DFT results

Compound	Symmetry	Case	Theory	Remark	Isotropic component of the ¹⁷⁷Hf hyperfine tensor [MHz]	Dipolar ¹⁷⁷Hf hyperfine coupling constant T (A∥ = a_iso + 2T) [MHz]
monoclinic hafnium oxide	No. 14	Mn dopant on a Hf site, charge +1, spin 2, about C1 symmetry, nucleus: Hf with 7 O at 2.04 to 2.22 Å, 3.1 Å from the atom with the most spin	DD-PBE0 on HSE06 geometries	hardly checked against measurements for such a metal; the ground state is unsure; the isotropic part lacks core polarization	6.30	0.39